Calculated properties

DFT (r2SCAN) predicts that ZnMg2BN3 in I4/mmm, No. 139 has an average volume per atom of 10.5 Å³/atom.
hybrid DFT (HSE06) gives MoTa3N4 in P2/m, No. 10 (remark: doubtful: it includes the strain energy of another functional's geometry) a formation energy per atom of -0.86 eV atom⁻¹.
GFN1-xTB (tight binding) predicts that NbTi2Mo2S10 in Cm has a N(E) within ~0.4 eV of EF of 0.713 states/eV per atom.
HISS gives Ge-site In (next to 1 Ge and 3 P) in Ge3AsP2 in C2/m, No. 12 (1/18 substitution) a maximum spin magnetic moment on a single atom of 0.082 μB.
DFT-PBEsol predicts that Pb3Ba in R-3m, No. 166 has a N(E) within ~0.4 eV of EF of 0.489 states/eV per atom.
DFT (r2SCAN) predicts that Zr-site Al in AlB2-type ZrB2 (1/8 substitution) has a N(E) within ~0.4 eV of EF of 0.098 states/eV per atom.
HSE12 predicts that the (110) surface of Fe2Pd8Au in C2/m (11.2 Å film) has a net magnetic moment μ of 0.85 μ_B/atom.
rVV10 predicts that PdSeO3 in C2/m, No. 12 has an average spacing between adjacent layers of 5.831 angstrom.
DFT (r2SCAN) predicts that AlCrTi4N2(11-20) surface in P-6m2, No. 187 (t_film = 5.9 Å) (remark: doubtful) has a mean NN distance of 2.134 angstrom, a film thickness measured between the outermost atomic centers of 4.476 angstrom and a minimum atomic pair distance r_min of 1.912 angstrom.
OFR2 predicts that a slab model of the (001) surface of GaZn2Ag8 (around 12 Å in thickness, indices relative to the ordered structure's axes) has a N(E) within ~0.2 eV of EF of 0.358 states/eV per atom.
HISS+SOC gives RhKSe2(10-10) surface in P-3m1, No. 164 (t_film = 16.5 Å) an ionisation energy of 3.95 eV.
LDA (VWN) gives a 2D form of Si2Te3 in P-31m, No. 162 (3L) a computed band-gap energy of 0.00 eV. When bulk Si2Te3 (P-31c) is measured, the band gap is 2.2 eV.